Crystal & Symmetry & System & Functional & Remark & Result \\
\hline
hexagonal GaN & - & P$_\text{N}$–Sc$_\text{Ga}$ pair, μ$_{tot}$(q = +1) = 1 μB, μ$_{tot}$(q = 0) = 0 μB & HISS & the pair isn't bound at some charges; such values missed their lab check & emission FWHM at 0 K for electron capture in charge state +1 0.44 eV \\
4H-SiC & P63mc & Si on C's site next to a vacancy of C, on the hexagonal site of C and the quasi-cubic site of C, net spin 1 μB at charge +1 and 0 μB at charge 0, in a metastable form at charge +1 & DFT-r2SCAN & such values missed their lab check & emission FWHM at 0 K for electron capture in charge state +1 0.37 eV; luminescence band width at 0 K for capture of a hole by the defect with charge 0 0.35 eV \\
A-La$_{2}$O$_{3}$ & - & Sb$_\text{La}$ defect, μ$_{tot}$(q = +1) = 1 μB, μ$_{tot}$(q = 0) = 0 μB & DFT-HSE06 & one charge is never the lowest (negative U); the host also self-traps holes; such values missed their lab check & luminescence band width at 0 K for capture of a hole by the defect with charge 0 0.46 eV \\
cubic GaP & - & Ta$_\text{Ga}$ defect, μ$_{tot}$(q = 0) = 2 μB, μ$_{tot}$(q = -1) = 1 μB & DFT-r2SCAN & the spin is unsure; such values missed their lab check & luminescence band width at 0 K for capture of a hole by the defect with charge -1 0.11 eV \\
cubic Y$_{2}$O$_{3}$ & - & V$_\text{Y}$ defect, on Y bonded to 6 O at 2.28 Å on average, magnetization 1 μB per cell at charge -2 and 0 μB per cell at charge -3 & HISS & one charge is never the lowest (negative U); the host also self-traps holes; such values missed their lab check & luminescence band width at 0 K for capture of a hole by the defect with charge -3 0.55 eV \\
ordered Hf$_{0.5}$Zr$_{0.5}$O$_{2}$ & Pc & Si$_\text{Hf}$ defect, total magnetic moment 0 μB for q = 0 and 1 μB for q = -1, metastable configuration at q = 0 & DD-r2SCAN & the host also self-traps holes; such values missed their lab check & luminescence band width at 0 K for capture of a hole by the defect with charge -1 0.47 eV \\
w-AlN & - & Re$_\text{Al}$ defect, μ$_{tot}$(q = +1) = 1 μB, μ$_{tot}$(q = 0) = 0 μB & DFT-r2SCAN & such values missed their lab check & emission FWHM at 0 K for electron capture in charge state +1 0.45 eV; luminescence band width at 0 K for capture of a hole by the defect with charge 0 0.47 eV \\
monoclinic HfO$_{2}$ & - & Ni$_\text{i}$ defect, μ$_{tot}$(q = +3) = 1 μB, μ$_{tot}$(q = +2) = 0 μB & DFT-HSE06 & such values missed their lab check & emission FWHM at 0 K for electron capture in charge state +3 0.51 eV \\
bixbyite In2O3 & Ia-3 & C on O's site, net spin 0 μB at charge +6 and 1 μB at charge +5 & DFT-HSE06 & it has rearranged away from the named sites; one charge is never the lowest (negative U); an unsure charge correction; the host also self-traps holes; such values missed their lab check & luminescence band width at 0 K for capture of a hole by the defect with charge +5 0.40 eV \\
monoclinic ZrO2 & P21/c & Sn on Zr's site, net spin 1 μB at charge -1 and 0 μB at charge -2 & DD-r2SCAN & one charge is never the lowest (negative U); the host also self-traps holes; such values missed their lab check & luminescence band width at 0 K for capture of a hole by the defect with charge -2 0.58 eV \\
beta-Si3N4 & P63/m & C on N's site next to a vacancy of N, on the N site with 3 Si neighbours at a mean 1.74 Å and the N site with 3 Si neighbours at a mean 1.74 Å, net spin 1 μB at charge -1 and 0 μB at charge -2, in a metastable form at charge -1 & HISS & the pair isn't bound at some charges; such values missed their lab check & emission FWHM at 0 K for electron capture in charge state -1 0.56 eV; luminescence band width at 0 K for capture of a hole by the defect with charge -2 0.58 eV \\
Si-I & - & As$_\text{Si}$–N$_\text{i}$ pair, μ$_{tot}$(q = +2) = 0 μB, μ$_{tot}$(q = +1) = 1 μB & DFT-r2SCAN & one charge is never the lowest (negative U); the pair isn't bound at some charges; one charge would lose its carrier to a band; such values missed their lab check & emission FWHM at 0 K for electron capture in charge state +2 0.07 eV \\
beta-Ga$_{2}$O$_{3}$ & C2/m & Ti$_\text{Ga}$–V$_\text{O}$ pair, mean bond lengths 2.00 Å to the 6 O neighbours of the Ga site and 2.01 Å to the 4 Ga neighbours of the O site, net magnetization 0 μB at charge +3 and 1 μB at charge +2 & DD-r2SCAN & one charge is never the lowest (negative U); the pair isn't bound at some charges; such values missed their lab check & emission FWHM at 0 K for electron capture in charge state +3 0.62 eV \\
diamond-cubic Ge & Fd$\bar{3}$m & P$_\text{Ge}$–V$_\text{Ge}$ pair, μ$_{tot}$(q = 0) = 1 μB, μ$_{tot}$(q = -1) = 0 μB & DD-r2SCAN & the spin is unsure; depends on the cell's size; such values missed their lab check & emission FWHM at 0 K for electron capture in charge state 0 0.08 eV; luminescence band width at 0 K for capture of a hole by the defect with charge -1 0.04 eV \\
cubic diamond (C) & - & C$_\text{i}$–H$_\text{i}$ pair, μ$_{tot}$(q = 0) = 1 μB, μ$_{tot}$(q = -1) = 0 μB & HISS & such values missed their lab check & emission FWHM at 0 K for electron capture in charge state 0 0.18 eV; luminescence band width at 0 K for capture of a hole by the defect with charge -1 0.19 eV \\
rutile SnO$_{2}$ & P4$_{2}$/mnm & Au$_\text{Sn}$ defect, μ$_{tot}$(q = 0) = 1 μB, μ$_{tot}$(q = -1) = 2 μB & DD-r2SCAN & the spin is unsure; such values missed their lab check & luminescence band width at 0 K for capture of a hole by the defect with charge -1 0.50 eV \\
α-quartz SiO2 & P3221 & Al on Si's site next to As on Si's site, net spin 1 μB at charge -1 and 0 μB at charge -2 & DFT-HSE06 & one charge is never the lowest (negative U); the pair isn't bound at some charges; such values missed their lab check & luminescence band width at 0 K for capture of a hole by the defect with charge -2 0.66 eV \\
cubic GaAs & - & O$_\text{As}$–V$_\text{Ga}$ pair, μ$_{tot}$(q = 0) = 2 μB, μ$_{tot}$(q = -1) = 1 μB & HISS & such values missed their lab check & luminescence band width at 0 K for capture of a hole by the defect with charge -1 0.10 eV \\
rutile GeO$_{2}$ & - & Co$_\text{Ge}$ defect, total magnetic moment 2 μB for q = -1 and 3 μB for q = -2, metastable configuration at q = -1 & DFT-r2SCAN & a lower electronic state was found; such values missed their lab check & luminescence band width at 0 K for capture of a hole by the defect with charge -2 0.59 eV \\
alpha-Al$_{2}$O$_{3}$ & R$\bar{3}$c & Y$_\text{Al}$–V$_\text{O}$ pair, μ$_{tot}$(q = 0) = 0 μB, μ$_{tot}$(q = -1) = 1 μB & DD-r2SCAN & such values missed their lab check & luminescence band width at 0 K for capture of a hole by the defect with charge -1 0.68 eV \\
BN & F-43m & C on B's site, net spin 1 μB at charge 0 and 0 μB at charge -1 & DD-r2SCAN & one charge is never the lowest (negative U); such values missed their lab check & luminescence band width at 0 K for capture of a hole by the defect with charge -1 0.85 eV \\
rutile TiO2 & P42/mnm & Mo on Ti's site, net spin 0 μB at charge +2 and 1 μB at charge +1 & HISS & depends on the cell's size; the host also self-traps holes; such values missed their lab check & luminescence band width at 0 K for capture of a hole by the defect with charge +1 0.50 eV \\
2H-WS$_{2}$ & P6$_{3}$/mmc & H$_\text{i}$ defect, μ$_{tot}$(q = 0) = 1 μB, μ$_{tot}$(q = -1) = 0 μB & DFT-r2SCAN & such values missed their lab check & luminescence band width at 0 K for capture of a hole by the defect with charge -1 0.11 eV \\
rhombohedral LaAlO3 & R-3c & Co on Al's site, net spin 3 μB at charge -1 and 2 μB at charge -2 & HISS & such values missed their lab check & luminescence band width at 0 K for capture of a hole by the defect with charge -2 0.53 eV \\
hafnon (HfSiO$_{4}$) & - & La$_\text{Hf}$ defect, μ$_{tot}$(q = +1) = 2 μB, μ$_{tot}$(q = 0) = 1 μB & DD-r2SCAN & such values missed their lab check & emission FWHM at 0 K for electron capture in charge state +1 0.64 eV \\
cubic AlAs & - & V$_\text{Al}$ defect, total magnetic moment 2 μB for q = +1 and 3 μB for q = 0, metastable configuration at q = +1 & DD-r2SCAN & the same atoms are lower as another defect; may be a broken-symmetry spin state; the spin is unsure; such values missed their lab check & emission FWHM at 0 K for electron capture in charge state +1 0.14 eV \\